Computed values

Calculations on Pd4Zn2GaSn (P4/mmm) with DFT (PBEsol) yield a density of states within about 0.2 eV of the Fermi energy of 0.392 states/eV per atom.